Simulation summary

When a Zn atom (bonded to 5 O; 2.66 Å from the defect) at interstitial H (charge +1; as a hydroxyl; nearest metals Zn at 2.3 Å, Ga at 2.4 Å, Zn at 2.4 Å, In at 2.6 Å and Zn at 2.7 Å) in amorphous InGaZnO₄ quenched at 3 K/ps is calculated with r2SCAN (remark: not checked against measurements; a learned potential made the glass; without the cell's charged background, about 0.2 eV higher per unit of positive charge; with the core hole its sign may differ), the initial-state Zn 1s binding-energy shift (relative to its element's mean in the defect-free film) is -0.41 eV and the initial-state Zn 1s binding-energy shift (relative to the same atom without the defect) is 0.05 eV.